crystal  method  remark  shortest distance to an Ta atom at the transition state of the lowest-barrier hop [Å]  elevation above the unadsorbed surface's outermost atom at the activated state of the easiest hop [Å]  Bader charge in the transition state (TS) of the easiest hop [e]  adatom spin moment magnitude (Hirshfeld) at the lowest-barrier hopping saddle point [μB]
a single Mg adatom on Ta(100)  r²SCAN+rVV10  -  2.95  2.44  0.55  0.00
isolated Sb adatom on clean, distorted cubic TaN(100)  rev-vdW-DF2  a soft, vacancy-free slab, unlike the real crystal  2.89  2.09  -0.41  0.00